Computed values

intermetallic Hf3Zr(11-20) surface in P-6m2, #187, 9.6 Å slab by PET-OMat-S (machine-learned potential) -> E_surf 1.80 J/m^2
rock-salt CsCl in Fm-3m, (001) surface, 6.9 Å film by r2SCAN+D3(BJ) -> electron affinity (EA) 0.62 eV
Cd4SeTe3 in Cm, (010) surface, 11.5 Å film by GGA-PBEsol (remark: doubtful: it includes the strain energy of another functional's geometry) -> E_surf 0.30 J/m^2
HfO2 (hafnium dioxide) in P4_2/nmc, #137, (1 0 1) facet, 8.8 Å slab by r²SCAN (remark: doubtful: it includes the strain energy of another functional's geometry) -> E_surf 1.33 J/m^2
Ge2NBr in Pmn2_1, #31, two-dimensional structure, 2 layers thick by rev-vdW-DF2 -> ionization energy 5.52 eV
intermetallic Ti2CoAl3 in P4mm, #99 by MACE-MPA-0 (machine-learned potential) -> c44 93.20 GPa, isotropic Poisson ratio (VRH) 0.323, longitudinal acoustic velocity (polycrystalline average) 6.807 km/s, transverse sound velocity vt of the polycrystalline aggregate 3.481 km/s, elastic-constant Debye temperature TD 472.8 K
L10 IrV(1 1 0) surface, 7.7 Å slab by GGA-PBE (remark: doubtful: it includes the strain energy of another functional's geometry) -> E_surf 3.01 J/m^2
Co2SiO4 (dicobalt silicate) in Fd-3m, #227, point defect V_{Co}[0], 28-atom host supercell by vdW-DF-C09 -> near-Fermi-level density of states (DOS, window half-width ≈ 0.4 eV) 0.704 states/eV per atom, spin polarization near the Fermi level -82.01 %, net μ_spin per cell 22.95 μ_B, largest single-site spin moment (m_max) 2.725 μ_B
Hf2CO in R-3m, #166, point defect N_{C}, 25% N-doped by GGA-PBEsol -> unit cell dimension a 3.214 Å, lattice parameter c 15.77 Å, ⟨dNN⟩ (dopant site, 6-fold coordination) 2.222 Å, volume change per atom -1.067 %
TiNb2CN2 in Imm2, Hf substituting for Nb (site 1 of 2), 10% Hf by GGA-PBEsol -> unit cell dimension a 3.074 Å, b lattice parameter 4.355 Å, lattice parameter c 9.297 Å, ⟨dNN⟩ (dopant site, 6-fold coordination) 2.200 Å, volume change per atom 0.657 %
InAl2P2As(1 0 0) surface in Imm2, #44, 8.0 Å slab by GLLB-SC -> theoretical electronic band gap 2.48 eV
intermetallic Ti2MnOs in Fm-3m, #225 by r2SCAN+rVV10 (remark: doubtful) -> near-Fermi-level density of states (DOS, window half-width ≈ 0.4 eV) 0.596 states/eV per atom, spin polarization near the Fermi level -65.29 %